amorphous InGaZnO4 generated with a cooling rate of 270 K/ps, O atom (bonded to 2 In and 1 Ga; to 2 In, 1 Ga and 1 Zn without the defect; 3.51 Å from the defect) at interstitial H (charge +1; as a hydroxyl; nearest metals Ga at 2.6 Å, Zn at 2.7 Å, In at 2.7 Å, In at 3.0 Å and In at 3.0 Å) by HSE06 on r²SCAN geometries (remark: such values missed their lab check; a learned potential made the glass; includes a lasting rearrangement of the glass) -> ¹⁷O QCC (C_Q) 4.36 MHz
In-Ga-Zn oxide (amorphous, 1:1:2 metal atomic ratio), O atom (bonded to 1 In, 1 Ga and 1 Zn; to 1 In, 1 Ga and 2 Zn without the defect; 1.88 Å from the defect) at interstitial H (charge -1; as a hydroxyl; nearest metals In at 2.5 Å, In at 2.6 Å, In at 2.8 Å, Zn at 2.8 Å and Ga at 3.0 Å) by r2SCAN (remark: such values missed their lab check; a learned potential made the glass; metals trap two of the electrons, and in HSE06 such forms are almost never as stable as charge +1; includes a lasting rearrangement of the glass) -> ¹⁷O QCC (C_Q) 3.58 MHz, η_Q 0.25